F at a regular Si–Si bond near the interface of SiO$_2$ on relaxed (unstrained) Si$_{0.25}$Ge$_{0.75}$(001), depth in Si$_{0.25}$Ge$_{0.75}$ = 0.7 Å, relative to interface 2 / HISS (remark: one site in one model; a metastable level in HSE06; the passivant doesn't stay bonded at the defect; the defect moves or rebonds away from this site; the same calculation in HSE06 missed its lab check) / ε(0/-1) − E$_{VBM}$, Si$_{0.25}$Ge$_{0.75}$: 0.19 eV